Simulation summary

PtAu<sub>2</sub>Zn (P4mm, tetragonal), on the lattice of NiAu2Zn by GGA-PBEsol (remark: doubtful: two programs disagree under PBEsol) => average Fermi velocity 10.20 10⁵ m/s
Ba<sub>2</sub>AgGa (R3m, rhombohedral) by WC => density of states N(E) averaged over approximately E<sub>F</sub> ± 0.2 eV 0.697 states/eV per atom
MnGeF<sub>6</sub> (P-1, triclinic) by r²SCAN => transverse sound velocity v<sub>t</sub> of the polycrystalline aggregate 2.568 km/s, Debye temperature from elastic constants 358.0 K
Al3AsSb2 (P3m1), -1.6% biaxial strain in the (0001) plane by r²SCAN => lowest optical-branch frequency at the BZ center (negative for an imaginary mode) 49.73 cm^-1, isotropic average of the lattice thermal conductivity tensor at 300 K 40.36 W m-1 K-1, basal-plane (⊥ c) lattice thermal conductivity at T = 300 K 42.61 W m-1 K-1, lattice thermal conductivity κ<sub>L</sub> along c at 300 K 35.87 W m-1 K-1, isotopically pure lattice thermal conductivity κ<sub>pure</sub> at 300 K, averaged over x, y and z 41.28 W m-1 K-1
CsLiMgO2 (C2/m) by MACE-MPA-0+D3(BJ) (machine-learned potential) => formation enthalpy -2.11 eV/atom
InSnTe<sub>3</sub> (P-31m, trigonal) by optPBE-vdW => cell volume per atom 36.4 Å3/atom
LaCuSnS3 (P21/m) by GGA-PBEsol => CBM effective mass 1.16 m0
MnGe4 (Im-3m) by GGA-PBEsol => density of states N(E) averaged over approximately E<sub>F</sub> ± 0.2 eV 0.622 states/eV per atom, spin polarization near the Fermi level 15.06 %, largest local magnetic moment (spin contribution) 2.400 Bohr magnetons
W<sub>2</sub>TaMo<sub>3</sub> (Cmm2, orthorhombic) by MN15-L => density of states N(E) averaged over approximately E<sub>F</sub> ± 0.2 eV 0.458 states/eV per atom
Si<sub>5</sub>C (Imm2, orthorhombic) by r2SCAN-L => formation enthalpy 0.12 eV/atom
SrMg<sub>2</sub>Hf<sub>2</sub>O<sub>7</sub> (I4/mmm, tetragonal) by r²SCAN => static dielectric constant ε<sub>0</sub> 80.0
Ag<sub>2</sub>GeTeO<sub>6</sub> (R3, rhombohedral), on the lattice of Ag2SiTeO6 by HSE => calculated bandgap 2.34 eV